Computed values

Calculations on cubic MnPtBe2 (Fm-3m, #225) with DFT (PBE) yield a net magnetic moment of 0.77 μB per atom.
With r²SCAN+rVV10, we obtain for K2Se3 (Cmc21) a density of 3.51 g/cm³, an energy above competing phases of -40 meV/atom and a cohesive energy of 2.95 eV/atom. Measurements on it find a density of 3.31 g/cm³ (directly measured, not X-ray density).
With the Bethe-Salpeter equation (on r²SCAN's bands), we obtain for KNaLu2O4 (R-3m) a binding energy of the lowest singlet exciton by the Bethe-Salpeter equation of 0.472 eV, a height of the first bright exciton above the lowest singlet of 0.000 meV, a separation of the lowest singlet from the first that isn't dark of 0.000 meV, a total oscillator strength of the first bright exciton of 2.78 per nm³ and a best-polarised oscillator strength of the first bright exciton of 4.2 per nm³.
Calculations on tetragonal Th(SO4)2 (I4/m, #87) with r²SCAN+rVV10 yield a formation energy of -2.27 eV per atom. As measured, Th(SO4)2 (phase not stated) has a formation enthalpy of -602 kcal/mol (298 K).